Calculated properties

Formula, Space group, System, Method, Chemical isomer shift of tin relative to SnO2 or CaSnO3 [mm/s], Sn quadrupole splitting [mm/s], EFG tensor eigenvalue Vzz for Sn [×10²¹ V/m²], Asymmetry parameter η of the Sn EFG tensor
Ca3SnBr8, R-3m, 119Sn Mössbauer spectrum, r²SCAN+rVV10, 4.27, -0.11, 1.37, 0.00
GaSnSr2Te5, Cmc2_1, 119Sn Mössbauer effect, r²SCAN+rVV10, 2.85, 0.31, -3.57, 0.57
Cl8LaSn2Tl, P-1, 119Sn Mössbauer effect, r²SCAN+rVV10, 3.92, 1.20, -14.4, 0.15
F6Sn2V, C2/m, 119Sn Mössbauer effect, r²SCAN+rVV10, 3.90, 1.42, -16.8, 0.34
Y3Pd12Sn, P4/mmm, 119Sn Mössbauer spectrum, r²SCAN, 1.75, 0.20, -2.35, 0.00
Li2O4SnSr, I-42m, 119Sn Mössbauer effect, r²SCAN, 0.59, 0.02, -0.26, 0.00
La5Se2Sn2, Cmce, 119Sn Mössbauer effect, r²SCAN+rVV10, 1.88, -1.11, 13.1, 0.38
Br9Cs3Sn2Sr, P-3m1, 119Sn Mössbauer effect, r²SCAN+rVV10, 4.17, -0.02, 0.192, 0.00